Calculated properties

Formula & Symmetry & System & Method & Remark & E_vac − E_F [eV] \\
\hline
RhO2(110) & Pa-3 & 5.1 Å thick layer & mBEEF & - & 6.01 \\
HfZr2NbS8 & C2/m & freestanding sheet, 1 monolayer & rev-vdW-DF2 & - & 5.67 \\
NiPt(11-20) & P3m1 & 6.7 Å thick layer & hybrid DFT (HSE06) & doubtful & 4.67 \\
CaPdPtGe2(100) & P4/nmm & 6.5 Å thick layer & DFT-PBEsol & - & 4.14 \\
Ca4In2O(001) & I41/amd & 13.7 Å thick layer & r2SCAN+D3(BJ) & - & 3.21 \\
Nb2Cu(101) & I4/mcm & 9.5 Å thick layer & r2SCAN+SOC & - & 4.13 \\
La3Au4Sn2 & C2/m & (010) surface, 7.0 Å film & hybrid DFT (HSE06) & - & 3.66 \\
Sc3RhCo2Ge3(010) & Amm2 & 22.1 Å thick layer & HISS & - & 3.47 \\
PtCoGe & - & (010)-oriented film, slab thickness of about 9 Å, indexed in the ordered cell, Co atoms nearest the surface replaced with Ir & hybrid DFT (HSE06) & - & 5.06 \\
Hf3Ir2RhAl3(10-10) & P-62m & 6.2 Å thick layer & r2SCAN+rVV10 & - & 3.91 \\
CdSb2(0001) & P-3m1 & 21.9 Å thick layer & hybrid DFT (HSE06) & - & 5.08 \\
AuCu2(001) & I41/amd & 17.2 Å thick layer & hybrid DFT (HSE06) & - & 4.70 \\